{"formula": "HfN2V", "sg": "P-6m2, #187", "xc": "PET-OMAD-S (machine-learned potential)", "bulk modulus [GPa]": 275}
{"formula": "Mn", "sg": "Im-3m, #229", "xc": "MACE-MPA-0 (machine-learned potential)", "remark": "not the ground state", "bulk modulus [GPa]": 115, "experiment": "Mn (I-43m): bulk modulus 118 GPa (293 K)"}
{"formula": "ordered Ta0.5Nb0.5C", "sg": "P-6m2, #187", "xc": "PET-OMat-S (machine-learned potential)", "bulk modulus [GPa]": 272}
{"formula": "spinel Co3Se4", "sg": "Fd-3m", "xc": "MACE-MPA-0 (machine-learned potential)", "bulk modulus [GPa]": 100}
{"formula": "BaBe3O4", "sg": "P-62c, #190", "xc": "MACE-MPA-0 (machine-learned potential)", "bulk modulus [GPa]": 126}
{"formula": "As2Sc2Se2Zr", "sg": "Pmmm, #47", "xc": "PET-OMat-S (machine-learned potential)", "bulk modulus [GPa]": 83}
{"formula": "ordered AlP0.5As0.5", "sg": "R3m, #160", "xc": "MACE-MPA-0+D3(BJ) (machine-learned potential)", "bulk modulus [GPa]": 96}
{"formula": "O2Sc2Te", "sg": "I4/mmm, #139", "xc": "DFT (PBE)", "bulk modulus [GPa]": 90}
{"formula": "HgS2TeZn2", "sg": "P3m1, #156", "case": "on the lattice of Cd2HgS2Te", "xc": "DFT (PBEsol)", "bulk modulus [GPa]": 27}
{"formula": "MgS2Sn", "sg": "I4mm, #107", "xc": "MACE-MPA-0+D3(BJ) (machine-learned potential)", "bulk modulus [GPa]": 59}
{"formula": "AlO3Sc", "sg": "R3c, #161", "xc": "r2SCAN meta-GGA", "bulk modulus [GPa]": 195, "experiment": "AlO3Sc (orthorhombic perovskite, Pnma): bulk modulus 218 GPa (298 K)"}
{"formula": "As4Si3", "sg": "P-43m, #215", "case": "on the lattice of Ge3As4", "xc": "PET-OMat-S (machine-learned potential)", "bulk modulus [GPa]": 38}
{"formula": "CoFe2Mn", "sg": "P4/mmm, #123", "xc": "PET-OMat-S (machine-learned potential)", "bulk modulus [GPa]": 93}
{"formula": "Ga2InN4Y", "sg": "P2/m, #10", "xc": "r2SCAN meta-GGA", "bulk modulus [GPa]": 188}
{"formula": "GePt3Si3Ti", "sg": "Pm, #6", "xc": "PET-MAD-S 1.6 (machine-learned potential)", "bulk modulus [GPa]": 146}
{"formula": "Ge2NbSi2Ti", "sg": "C2, #5", "xc": "PET-OMAD-S (machine-learned potential)", "bulk modulus [GPa]": 141}
{"formula": "Pb3HfTi2O9", "sg": "Pmm2", "xc": "MACE-MPA-0 (machine-learned potential)", "bulk modulus [GPa]": 70}
{"formula": "AsKNa2O4", "sg": "I-42m, #121", "xc": "DFT (PBEsol)", "bulk modulus [GPa]": 43}
{"formula": "InGaS2", "sg": "P-6m2", "case": "on the lattice of InGaSe2", "xc": "PBE+D3(BJ)", "bulk modulus [GPa]": 12}
{"formula": "FeMn", "sg": "Pm-3m, #221", "xc": "DFT (PBEsol)", "bulk modulus [GPa]": 258}
{"formula": "Ag2KS4Ta", "sg": "I-42m, #121", "xc": "DFT (PBE)", "bulk modulus [GPa]": 32}
{"formula": "CaZnO2", "sg": "P3m1", "xc": "rigid-ion Morse (force field)", "bulk modulus [GPa]": 92}
{"formula": "rock-salt CV", "xc": "GFN1-xTB (tight binding)", "bulk modulus [GPa]": 213}
{"formula": "MgSnN2", "sg": "R3m", "xc": "PBE+D3", "bulk modulus [GPa]": 109}
{"formula": "PbC3", "sg": "P-4m2", "case": "on the lattice of SnC3", "xc": "PET-OMat-S (machine-learned potential)", "bulk modulus [GPa]": 233}
{"formula": "Li4OS3Zr", "sg": "Cmc2_1, #36", "xc": "SevenNet-l3i5 (machine-learned potential)", "bulk modulus [GPa]": 40}
{"formula": "ordered Ge0.7Si0.3", "sg": "R3m, #160", "xc": "SevenNet-l3i5 (machine-learned potential)", "bulk modulus [GPa]": 71}
{"formula": "Ag8CsLuSb4", "sg": "C2/m, #12", "xc": "PET-OMAD-S (machine-learned potential)", "bulk modulus [GPa]": 55}
{"formula": "C5Si4Zr", "sg": "I-4, #82", "xc": "SevenNet-l3i5 (machine-learned potential)", "bulk modulus [GPa]": 187}
{"formula": "Cu2HgNi", "sg": "P4/mmm, #123", "xc": "PET-OMat-S (machine-learned potential)", "bulk modulus [GPa]": 133}
{"formula": "Pb3Th", "sg": "Pm-3m, #221", "xc": "SevenNet-0 (machine-learned potential)", "bulk modulus [GPa]": 61}
{"formula": "Nowotny–Juza AsLiZn", "xc": "SevenNet-l3i5 (machine-learned potential)", "bulk modulus [GPa]": 53}